Calculated properties

We ran PBE0-D3(BJ)/SMD//B3LYP-D4 on the aqueous cleavage of the Ge-H bond of GeH(GeH3)2-H (a cluster model of germanium) by HF (no further explicit waters, etchant at 1 mol/L, direct path with no adduct) (remark: this method missed its lab check; the change with temperature is unreliable; ωB97M-V's barriers for Ge and SiGe are far above those from measured etch rates) and found that its log10 k (Eyring, per bond, k in s⁻¹, 80 °C, 1 M etchant) is -13.4.